At the PBE0-D3(BJ) level, the gas-phase reaction SnMe3(iPr) → SnHMe3 + propene shows an imaginary frequency of the transition state (absolute value) of 881 cm⁻¹, an internuclear distance of the partially broken C-H bond in the activated complex of 1.771 Å, an internuclear distance of the partially broken Sn-C bond in the activated complex of 2.490 Å and a Sn-H distance of the forming bond at the TS of 1.965 Å.

At the PBE0-D3(BJ) level, the gas-phase reaction SiHMe(OEt)2 → SiMe(OEt) + EtOH shows an imaginary frequency of the transition state (absolute value) of 1468 cm⁻¹, an internuclear distance of the partially broken Si-H bond in the activated complex of 1.638 Å, an internuclear distance of the partially broken Si-O bond in the activated complex of 1.901 Å and an O-H distance of the forming bond at the TS of 1.251 Å.